Computed values

r²SCAN predicts that MoSi2 (I4/mmm) (C11b structure, under a constant hydrostatic tension of 2 GPa, in tension along [100], other stresses relaxed, stress and strain counted from the hydrostatic state) has a stiffness of the softest long-wavelength acoustic mode at a tensile strain of 10% of 112.3 GPa and a stiffness of the softest long-wavelength acoustic mode at a tensile strain of 12.5% of 93.3 GPa.

r2SCAN on r2SCAN+rVV10 geometries predicts that a Si atom (in Cl2HOSi; bonded to O and 2 Cl, and to O of the surface) of the adsorbed product of the step O-SiCl3* + H2O → O-SiCl2(OH)* + HCl (earlier: SiCl4 binds at O-H and loses Cl as HCl) on amorphous SiO2 with 4.1 OH per nm² (coverage 0.69 per nm²) (remark: one small patch, and a learned potential made the glass; the surface is metastable, as it has a lower form; the product may have lower forms) has a ground-state Bader charge of Si of 3.08 e, a Bader charge on core-ionised Si, counting the hole's positive charge of 2.95 e and an adsorbate Bader electron gain in the core-hole state (overstates charge transfer) of 0.23.

BEEF-vdW on rev-vdW-DF2 geometries predicts that an ordered monolayer of the phosphonic acid C4H11O3P (R-PO(OH)2 → RPO3* + H2, R = butyl) on bare Ru(0001) (4.54 molecules per nm², 2 per cell) (remark: this kind of calculation missed its lab check; such changes were mostly too negative) has a work function change upon coating of -0.98 eV.

r2SCAN with HSE06 band edges gives a Hf substitutional on Mg in MgO (growth conditions chosen to minimise the dopant's formation energy, chemical potentials of -0.06 eV (Hf) and -0.28 eV (Mg) referenced to the elements) (remark: not checked against measurements) a defect formation energy ΔHD,q (q = +2, EF = EV) of -7.40 eV, a defect formation energy ΔHD,q (q = +1, EF = EV) of -1.74 eV, a defect formation energy ΔHD,q (q = 0, EF = EV) of 4.65 eV and a formation energy with the Fermi level at midgap of -0.86 eV.

r2SCAN+rVV10 with HSE06 band edges gives Ge on P's site in In4AsP3 (P-43m) (an ordered alloy, with the pure elements as reservoirs) (remark: not checked against measurements) a formation energy with the Fermi level at midgap of 1.48 eV and a thermodynamically stable charge state at EF = E_VBM + Eg/2 of -1 e.

PBEsol on rescaled RPBE geometries predicts that B bound to a monovacancy in cubic Co (Fm-3m) (ferromagnetic, equilibrium vacancy concentration, B2H6 and H2 at 1 bar each, assuming no compound formation) (remark: not checked against measurements; beyond the dilute limit, so only a formal value) has a log10 of the boron solubility (atoms per host atom) at 100 °C of 0.5, a log10 of the boron solubility (atoms per host atom) at 400 °C of 3.5 and a log10 of the boron solubility (atoms per host atom) at 800 °C of 5.0.

LAK on r2SCAN geometries predicts that an O atom (bonded to 1 In and 3 Zn; 2.77 Å from the defect) at an O vacancy holding two H (charge 0; as two H on metals; the missing O was bonded to 2 In and 2 Zn; nearest metals Zn at 1.9 Å, In at 2.1 Å, In at 2.2 Å, Zn at 3.0 Å and Zn at 3.3 Å) in amorphous oxide of In and Zn in the atomic ratio 1:2 (remark: such values missed their lab check; a learned potential made the glass) has a ¹⁷O QCC (C_Q) of 2.20 MHz.

r2SCAN+rVV10//rev-vdW-DF2 predicts that CH3CHNCH3 adsorbed on Ru/Si-terminated CsCl-type RuSi(110) (remark: the same calculation in rev-vdW-DF2 missed its lab check on binding energies) has a harmonic free energy of adsorption at 10 Pa and 200 °C of 0.05 eV, a harmonic free energy of adsorption at 10 Pa and 300 °C of 0.30 eV and a harmonic free energy of adsorption at 10 Pa and 400 °C of 0.54 eV.

HSE06 predicts that a Co substitutional on Ga in beta-Ga2O3 (C2/m) (charge +1, spin 1/2, on the Ga site with 6 O at a mean 2.00 Å, about Cs symmetry, nucleus: Ga with 4 O at 1.82 to 1.90 Å, 3.3 Å from the atom with the most spin) has a ⁶⁹Ga quadrupolar coupling constant CQ of 18.3 MHz, a η of 0.41, a spin density integrated over the atom's Voronoi cell of 0.002 electrons, a site-projected net spin of s character (PAW sphere) of 0.001 electrons and an atomic p spin population ρp (PAW sphere) of 0.002 electrons.

transition-state theory on optB88-vdW//r2SCAN+rVV10 gives the reaction [C4H10O3P]H* + Hf(MeCp)2Me(OMe) → [C4H10O3P]Hf(MeCp)2(OMe)* + CH4 (Hf(MeCp)2Me(OMe) = methoxo(methyl)bis(methylcyclopentadienyl)hafnium) at a full inhibitor layer of butylphosphonic acid (bound by BuPO3H2 → PC4H10O3* + ½ H2; 5.4 per nm²), less one molecule per cell, on bare W(110) (1.48 nm² cell, gas at 10 Pa) (remark: not checked against measurements; a spectator ligand has slipped on or left its metal; the reference layer relaxed to a lower form; with estimated vibrations) a log kb (base 10, backward reaction, s⁻¹) at 250 °C of 7.6.

PBEsol on r2SCAN+rVV10 geometries gives Al impurity replacing Hf at the 180° DW on (100) in the polar o-phase (Pca2_1) of HfO2 (wall without tetragonal-mode reversal or polar-layer shift, one q = -1 defect per 51 Å² of wall, located at (0.5, 0, 0.5) in the non-polar parent cell) (remark: not checked against measurements; uncorrected for its images' field, which can attract the wall) an energy difference between the two domains (absolute value) of 0.004 eV.

B2GP-PLYP-D3(BJ)//ωB97X-D3(BJ) predicts that the gas-phase dissociation NiFCl → NiCl + F (remark: not checked against measurements; spin-contaminated; an electronic state is unsure) has a BDE at 0 K of 5.23 eV.